Simulation summary

Cl5OP in No. 11 by r²SCAN+D4 => density 1.96 g/cm³, decomposition energy ΔEd (compound minus competing phases) 36 meV atom⁻¹
Ca4Eu2Mg3 in I4/mcm by DFT (PBE) => density 2.70 g/cm³, cohesive energy Ec 1.81 eV/atom, density of states at the Fermi energy 1.02 per eV per atom
BaPbTe2 in R-3m by r²SCAN+rVV10 => density 6.44 g/cm³, cohesive energy Ec 3.85 eV/atom
Cl5K4Rb in No. 59 by r²SCAN+rVV10 => density 2.07 g/cm³, cohesive energy Ec 3.36 eV/atom
Hg4SeS3 in Pm by r²SCAN+D4 => density 7.90 g/cm³, decomposition energy ΔEd (compound minus competing phases) 30 meV atom⁻¹
CuFe2KO4 in No. 7 by r2SCAN meta-GGA => density 3.91 g/cm³, decomposition energy ΔEd (compound minus competing phases) 70 meV atom⁻¹, cohesive energy Ec 4.63 eV/atom
LaP3Sr3 in No. 221 by r2SCAN meta-GGA => density 3.60 g/cm³, decomposition energy ΔEd (compound minus competing phases) 194 meV atom⁻¹, cohesive energy Ec 4.04 eV/atom, density of states at the Fermi energy 0.57 per eV per atom
K4BeMnS4 in P42/mmc by r2SCAN meta-GGA => density 2.30 g/cm³, decomposition energy ΔEd (compound minus competing phases) 69 meV atom⁻¹, cohesive energy Ec 3.50 eV/atom